{"formula": "CaSn2Se3", "sg": "C2/m", "case": "(010) surface, 12.7 Å film", "xc": "r2SCAN+rVV10", "surface energy [J/m2]": 0.54}